{"compound": "Cu₂CdSiS₂Se₂", "space_group": "C2", "method": "HSE", "energy of formation [eV per atom]": -0.59}
{"compound": "diphosphorus triselenide", "space_group": "P3̄m1", "method": "DFT-LDA", "energy of formation [eV per atom]": 0.00}
{"compound": "Zr₃S₄Se₂", "space_group": "Cm", "method": "HSE", "remark": "doubtful: it includes the strain energy of another functional's geometry", "energy of formation [eV per atom]": -1.68}
{"compound": "SrPd₂SiSb", "space_group": "I4mm", "method": "rev-vdW-DF2", "energy of formation [eV per atom]": -0.65}
{"compound": "NaLaVO4", "space_group": "P4/nmm", "method": "GGA-PBEsol", "remark": "not the ground state", "energy of formation [eV per atom]": -2.72}
{"compound": "K₂TiF₄Cl₂", "space_group": "C2/m", "method": "SevenNet-0+D3(BJ) (machine-learned potential)", "energy of formation [eV per atom]": -2.84}
{"compound": "SrNbP₂O₈", "space_group": "C2/m", "method": "WC", "energy of formation [eV per atom]": -2.57}
{"compound": "In2BiSbS2", "space_group": "Cm", "method": "rVV10", "energy of formation [eV per atom]": -0.37}
{"compound": "B₇N₅Sb₂", "space_group": "I4̄m2", "method": "revTPSS", "remark": "doubtful: it includes the strain energy of another functional's geometry", "energy of formation [eV per atom]": -0.11}
{"compound": "HgZn₂S₂Te", "space_group": "P3m1", "method": "PET-OMat-S (machine-learned potential)", "energy of formation [eV per atom]": -0.42}
{"compound": "Y₃Pt₂Zn", "space_group": "P4/mmm", "method": "GGA-PBEsol", "energy of formation [eV per atom]": -0.91}
{"compound": "CdZn₃Se₃Te", "space_group": "R3m", "method": "optB88-vdW", "remark": "doubtful: it includes the strain energy of another functional's geometry", "energy of formation [eV per atom]": -0.60}
{"compound": "TiNbNi", "space_group": "I4mm", "method": "SevenNet-0 (machine-learned potential)", "energy of formation [eV per atom]": -0.23}
{"compound": "Sc₂BiSbSe₄Te₂", "space_group": "Cm", "method": "DFT-LDA", "remark": "doubtful: it includes the strain energy of another functional's geometry", "energy of formation [eV per atom]": -0.91}
{"compound": "Sr2PtPd3", "space_group": "R-3m", "method": "OFR2", "energy of formation [eV per atom]": -0.69}
{"compound": "Sc₂SiSe", "space_group": "R3̄m", "method": "PET-OMAD-S (machine-learned potential)", "energy of formation [eV per atom]": -1.23}
{"compound": "WNbCSn", "space_group": "P3̄m1", "method": "OFR2", "remark": "doubtful: it includes the strain energy of another functional's geometry", "energy of formation [eV per atom]": -0.13}
{"compound": "CaAuCu", "space_group": "Imm2", "method": "AM05", "remark": "doubtful: it includes the strain energy of another functional's geometry", "energy of formation [eV per atom]": -0.41}
{"compound": "InAl₃GaPAs₄", "space_group": "Cm", "method": "optPBE-vdW", "remark": "doubtful: it includes the strain energy of another functional's geometry", "energy of formation [eV per atom]": -0.45}
{"compound": "Ga₅Al₃N₈", "space_group": "P3m1", "method": "GGA-PBEsol", "energy of formation [eV per atom]": -0.91}
{"compound": "NaCd₂GaSe₄", "space_group": "I4̄", "method": "r2SCAN+rVV10", "remark": "doubtful: it includes the strain energy of another functional's geometry", "energy of formation [eV per atom]": -0.82}
{"compound": "CuSi₂P₃", "space_group": "Imm2", "method": "LAK", "remark": "doubtful: it includes the strain energy of another functional's geometry", "energy of formation [eV per atom]": -0.25}
{"compound": "CaHfN₂", "space_group": "I4₁/amd", "method": "DFT-LDA", "remark": "doubtful: it includes the strain energy of another functional's geometry", "energy of formation [eV per atom]": -1.90}
{"compound": "Al₃GaS₃Se₃", "space_group": "R3", "method": "SevenNet-l3i5 (machine-learned potential)", "energy of formation [eV per atom]": -0.76}
{"compound": "MgCdZn₄O₆", "space_group": "Pmm2", "method": "r²SCAN", "energy of formation [eV per atom]": -1.74}
{"compound": "MgGa₂As₂O₇", "space_group": "R32", "method": "HSE", "energy of formation [eV per atom]": -1.72}
{"compound": "Be3Mg3S5Te", "space_group": "P3m1", "method": "r²SCAN", "energy of formation [eV per atom]": -1.22}
{"compound": "Ba3P2O2Te6", "space_group": "P-3m1", "method": "MACE-MPA-0+D3(BJ) (machine-learned potential)", "energy of formation [eV per atom]": -1.23}
{"compound": "Hg₂Zn₂STe₃", "space_group": "Pm", "method": "SOGGA", "energy of formation [eV per atom]": -0.22}
{"compound": "Pt₂Cu₃Al₃", "space_group": "P6̄2m", "method": "GGA-PBEsol", "energy of formation [eV per atom]": -0.53}
{"compound": "Ga₄PAsSb₂", "space_group": "Amm2", "method": "r2SCAN+D4", "energy of formation [eV per atom]": -0.29}
{"compound": "KTlS", "space_group": "P3m1", "method": "PBEsol+D3(BJ)", "energy of formation [eV per atom]": -0.89}